{"formula": "CrMnNi4", "sg": "Amm2, orthorhombic", "xc": "PBEsol", "remark": "doubtful", "N(E) within ~0.4 eV of EF [states/eV per atom]": 1.375, "near-EF spin polarization [%]": 0.25, "largest single-site spin moment (m_max) [μ_B]": 1.842}
{"formula": "Nb4VIr5", "sg": "P4/mmm", "case": "(110) surface, 8.0 Å film", "xc": "LDA", "remark": "doubtful: it includes the strain energy of another functional's geometry", "surface energy γ [J/m²]": 3.51}
{"formula": "CoPd3Ni4", "sg": "C2/m", "xc": "HSE03", "largest single-site spin moment (m_max) [μ_B]": 2.332}
{"formula": "BCo", "sg": "Pnma, orthorhombic", "case": "(110) slab, 3.9 Å film", "xc": "PBEsol", "average distance from each atom to its closest neighbor [angstrom]": 1.906, "geometric slab thickness excluding atomic radii [angstrom]": 2.677, "closest atom–atom distance [angstrom]": 1.759}
{"formula": "alpha′-Ag3In", "sg": "Pm-3m, cubic", "case": "Pd_Ag defect, 1 in 24", "xc": "LDA", "remark": "doubtful", "N(E) within ~0.4 eV of EF [states/eV per atom]": 0.328}
{"formula": "Cr3Si-type PtTi3", "case": "Mo_Ti defect, 1 in 24", "xc": "AM05", "N(E) within ~0.4 eV of EF [states/eV per atom]": 1.162}
{"formula": "Pt5LiAg2", "sg": "Fmmm", "xc": "PBEsol", "remark": "doubtful: it relaxed to a cell whose proportions differ from the given one's by over 8%", "average volume per atom [Å³/atom]": 14.9}
{"formula": "ZrPtSi", "sg": "P63mc", "case": "neutral Si vacancy, 36-atom cell, from the pure elements", "xc": "r2SCAN", "formation enthalpy [eV]": 2.82}
{"formula": "MnO6Pt2", "sg": "P-31m, trigonal", "xc": "TASK", "calculated band gap [eV]": 1.04}
{"formula": "BaAl2Si2", "sg": "I4/mmm", "case": "(101) surface, 8.0 Å film", "xc": "r2SCAN", "remark": "doubtful: it includes the strain energy of another functional's geometry", "surface energy γ [J/m²]": 0.66}
{"formula": "Ta", "sg": "Im-3m", "case": "Y substituting for Ta, 1 in 32", "xc": "r2SCAN+SOC", "remark": "doubtful: it includes the strain energy of another functional's geometry", "ΔE_sub [eV]": 2.01}
{"formula": "Co3Mn3Si2", "sg": "R3m, rhombohedral", "xc": "PBEsol", "remark": "doubtful: the cells may be in different spin or electronic states, so their differences needn't come from the stated change", "N(E) within ~0.2 eV of EF [states/eV per atom]": 0.554, "near-EF spin polarization [%]": 97.54, "largest single-site spin moment (m_max) [μ_B]": 2.864}
{"formula": "Fe3Ni", "sg": "Immm, orthorhombic", "case": "(100) slab, 8.6 Å film", "xc": "r2SCAN", "workfunction [eV]": 3.97}
{"formula": "HgPoSe2", "sg": "C2/m, monoclinic", "case": "2D form, 3 layers", "xc": "revTPSS", "conduction band minimum below the vacuum level [eV]": 4.27}
{"formula": "Co2Fe7", "sg": "P-3m1, trigonal", "xc": "HSE03", "calculated band gap [eV]": 0.00}
{"formula": "IrCoCuAl", "sg": "F-43m", "xc": "HSE06", "remark": "doubtful: it includes the strain energy of another functional's geometry", "ΔEf [eV atom⁻¹]": -0.40}
{"formula": "Li2FeBr4", "sg": "Cmmm", "xc": "HISS", "calculated widest band gap in the vicinity of the Fermi level [eV]": 4.940, "calculated energy gap between occupied and unoccupied states [eV]": 4.940, "largest single-site spin moment (m_max) [μ_B]": 3.723}
{"formula": "Cu4MgSc", "sg": "F-43m, cubic", "xc": "LDA", "remark": "doubtful: it includes the strain energy of another functional's geometry", "ΔEf [eV atom⁻¹]": -0.23}
{"formula": "Fe3Ni2Pt", "case": "(110)-oriented film, about 7 Å thick (on the ordered crystal's own axes), with W for the outermost Fe", "xc": "r2SCAN", "N(E) within ~0.2 eV of EF [states/eV per atom]": 0.765, "near-EF spin polarization [%]": -37.07, "largest single-site spin moment (m_max) [μ_B]": 2.851}
{"formula": "CdCuSc3Si2Zn2", "sg": "Amm2, orthorhombic", "xc": "PBEsol", "N(E) within ~0.4 eV of EF [states/eV per atom]": 0.341, "formation energy referenced to the P-62m phases of Sc3CuZn3Si2 and Sc3CuCd3Si2 [meV per atom]": 4.998}
{"formula": "CdHg2SeO6", "sg": "P-1", "xc": "HSE06", "ΔEf [eV atom⁻¹]": -0.69}
{"formula": "LaZn4", "sg": "Cmcm, orthorhombic", "case": "(110) slab, 5.3 Å film", "xc": "HSE06", "workfunction [eV]": 3.49}
{"formula": "Chevrel-phase Mo3S4", "case": "Mn_Mo defect, 1 in 12", "xc": "HSE06", "calculated widest band gap in the vicinity of the Fermi level [eV]": 0.763, "calculated energy gap between occupied and unoccupied states [eV]": 0.000, "measured": "undoped Mo3S4 (Mo6PbS8 type, R-3): band gap = 0 eV (a metal, no gap)"}
{"formula": "GaZnZr2", "sg": "Fmmm, orthorhombic", "xc": "SOGGA", "N(E) within ~0.4 eV of EF [states/eV per atom]": 0.678}
{"formula": "NiSiZr", "sg": "Imm2, orthorhombic", "case": "(100) slab, 5.9 Å film", "xc": "HSE06", "remark": "doubtful: it includes the strain energy of another functional's geometry", "surface energy γ [J/m²]": 2.35}
{"formula": "VPd12Ag3", "sg": "P4/mmm", "case": "neutral Ag vacancy (site 2 of 2), 32-atom cell, from the pure elements", "xc": "PBEsol", "formation enthalpy [eV]": 1.57}
{"formula": "HfMg3N6Ti2", "sg": "C2/m, monoclinic", "xc": "PBEsol", "harmonic mean of the directional hole effective masses [m_0]": 0.414, "modulus of rigidity (Hill average) [GPa]": 155.0, "polycrystalline Young's modulus (Hill) [GPa]": 372.3, "Poisson's ratio from the Hill-averaged bulk and shear moduli": 0.201, "aggregate compressional wave velocity VP [km s⁻¹]": 8.393, "shear sound speed (polycrystalline) [km s⁻¹]": 5.134}
{"formula": "HfMo3Se2Te6", "sg": "P3m1, trigonal", "case": "Br_Te defect (site 6 of 6), 1 in 24", "xc": "optB88-vdW", "N(E) within ~0.4 eV of EF [states/eV per atom]": 0.246}
{"formula": "CoFe3Mn", "sg": "Imm2, orthorhombic", "xc": "LDA", "remark": "doubtful", "magnetic moment per atom [μ_B/atom]": 0.12}
{"formula": "BiN2SnTi4", "sg": "P-6m2, hexagonal", "case": "Sb_Bi defect, 1 in 4", "xc": "MACE-MPA-0 (machine-learned potential)", "ΔE_sub [eV]": -0.73}
{"formula": "AuCaGaIn", "sg": "C2/m, monoclinic", "case": "(100) slab, 5.2 Å film", "xc": "HSE06", "remark": "doubtful: it includes the strain energy of another functional's geometry", "surface energy γ [J/m²]": 0.79}
{"formula": "NbTa11", "sg": "C2/m, monoclinic", "xc": "r2SCAN", "cell parameter a [angstrom]": 4.667, "lattice parameter b [angstrom]": 14.01, "cell parameter along the c axis [angstrom]": 6.624}